Computed values

Task: estimate the PBEsol ΔSCF on r²SCAN+rVV10 geometries result for a C atom (in C2H6Al; bonded to 3 H and Al; one of 2 alike) of reacted AlMe3 (split into C2H6Al (on O) and CH3 (on Si)) on amorphous SiO2 surface with OH at an areal density of 4.1 nm⁻² (coverage 0.69 per nm²) (remark: its lab check passed, but had no case like this; one small patch, and a learned potential made the glass; the surface is metastable, as it has a lower form; other products may be lower).
Answer: C 1s binding energy (referenced to the vacuum level of the adsorbate-free surface, calibrated to one measured line) 288.89 eV